{"compound": "GeScSbTe4", "system": "two-dimensional (2D) nanosheet", "method": "r2SCAN", "calculated direct band gap [eV]": 0.819}
{"compound": "RuAl2", "space_group": "Fddd", "system": "-2% uniaxial strain along [100]", "method": "r2SCAN0", "calculated direct band gap [eV]": 2.582}
{"compound": "Na6BiSbO8", "space_group": "P2", "method": "HSE06@PBE", "calculated direct band gap [eV]": 2.922}
{"compound": "3R-MoS2", "system": "at 1 GPa", "method": "PBE0@PBE", "calculated direct band gap [eV]": 2.963}
{"compound": "ScIn2GaN4", "space_group": "P3m1", "system": "at 5 GPa", "method": "rSCAN", "calculated direct band gap [eV]": 1.284}
{"compound": "Si3GeN4SeO", "space_group": "P1", "method": "LDA", "calculated direct band gap [eV]": 3.556}
{"compound": "GaTaO4", "space_group": "I41/amd", "method": "GLLB-SC", "calculated direct band gap [eV]": 6.275}
{"compound": "cesium manganese iodide CsMnI3", "space_group": "P63/mmc", "system": "+1% biaxial strain in the (0001) plane", "method": "PBEsol", "calculated direct band gap [eV]": 1.801}
{"compound": "gallium indium phosphide Ga3InP4", "space_group": "Cm", "method": "PBE0@PBE", "calculated direct band gap [eV]": 2.332}
{"compound": "GeMoN2F4", "space_group": "Amm2", "method": "HSE06", "calculated direct band gap [eV]": 3.994}
{"compound": "Na2KAlF6", "space_group": "Fm-3m", "method": "GW (G0W0@PBE)", "calculated direct band gap [eV]": 9.402}
{"compound": "SnSi3O8", "space_group": "P2/m", "method": "GW (G0W0@PBE)", "calculated direct band gap [eV]": 5.358}